At the PET-OMAD-S+D3(BJ) (machine-learned potential) level, alpha-quartz SiO2 (P3_221) (external pressure of 5 GPa) shows an enthalpy relative to the P6222 phase of -75.14 meV per atom.

According to GGA-PBE, SnO2 (P41212) (at 6 GPa) has an enthalpy relative to the P6222 phase of -734.7 meV per atom.